DFT results

r2SCAN gives CsF6RhTl [P312] a hole effective mass in the ab plane of 19 m₀.
r2SCAN predicts that CaCu3Ga2O12Ru2 [C2/m] has a single-crystal elastic constant C11 of 356 GPa, a single-crystal elastic constant C12 of 128 GPa, a single-crystal elastic constant C13 of 147 GPa, a single-crystal elastic constant C22 of 406 GPa, a single-crystal elastic constant C23 of 146 GPa and a single-crystal elastic constant C33 of 334 GPa.
r2SCAN predicts that AgPd3 [I4/mmm] has a calculated electronic band gap of 0.00 eV.
r2SCAN+U predicts that Co3Sb(PO4)4 [Pm] has a linear pressure coefficient of Eg of -15.1 meV/GPa, a calculated band gap volume deformation potential of 0.86 eV, a calculated dE_g^dir/d ln V of 0.88 eV, a normalized volume derivative of the magnetic moment, (V/M)(dM/dV) of 0.00 and a hydrostatic bulk modulus of 56.8 GPa.
r2SCAN+rVV10 predicts that AgAuTe2 [C2/m] has a density of states at the Fermi level of 0.37 per eV per atom.
r2SCAN predicts that CuRhSn4 [I41/amd] has an avg. Bader vol. (Rh) of 20.9 Å3, an avg. Bader vol. (Cu) of 15.7 Å3 and an avg. Bader vol. (Sn) of 23.1 Å3.
r2SCAN+rVV10 shifted to the HSE06 gap predicts that O13Re2S2 [Pba2] has a direct-transition absorption onset at α = 1 × 10⁴ cm⁻¹ of 3.99 eV, a calculated absorption onset energy minus bandgap of 0.01 eV, a direct-transition absorption onset at α = 10 × 10⁴ cm⁻¹ of 4.10 eV, an α_dir(589 nm) of 0.00 per μm and a limiting efficiency of a 0.5-micrometre-thick solar cell based on the direct absorption spectrum of 0.0 %.
HSE06 gives InSe8Ta4 [F-43m] a calculated electronic band gap of 0.00 eV.
r2SCAN predicts that LaPd2ScSn2 [P-3m1] has a reflectance dip wavelength of 650 nm and a reflectivity at the dip of 38 %.
HSE06 gives CrO8SbSc2 [Cmmm] a calculated electronic band gap of 1.57 eV.
r2SCAN gives WRhPt [I4mm] a nearest-neighbour bond length d(W–Rh) of 2.67 Å and a nearest-neighbour spacing d(Pt–Pt) of 2.76 Å.
r2SCAN+U gives F4NiZn [P-1] a single-crystal elastic constant C45 of -8.6 GPa, a single-crystal elastic constant C46 of -3.3 GPa and a single-crystal elastic constant C56 of -0.2 GPa.
r2SCAN gives Ag2F4Na [I41/amd] an absorption cross section per particle volume (C_abs/V) for a small sphere immersed in water, 400 to 700 nm of 2.3 μm²/μm³ and an absorption cross section per particle volume (C_abs/V) for a small sphere immersed in water, 700 to 1350 nm of 1.3 μm²/μm³.
r2SCAN predicts that NpP3Zn3 [P63/mmc] has a ΔHf of -0.68 eV/atom.
r2SCAN predicts that AcPt2Si2 [P4/nmm] has an ε1 at 633 nm of -2.6 and an imaginary part of the dielectric constant at a wavelength of 633 nm of 13.
r2SCAN gives CHf2N [R-3m] an occupation n_5d per Hf atom of 2.5, a centroid of the occupied Hf 5d PDOS (EF = 0) of -4.47 eV, an occupation n_2p per C atom of 3.4, a centroid of the occupied C 2p PDOS (EF = 0) of -3.84 eV, an occupation n_2p per N atom of 4.2 and a centroid of the occupied N 2p PDOS (EF = 0) of -5.27 eV.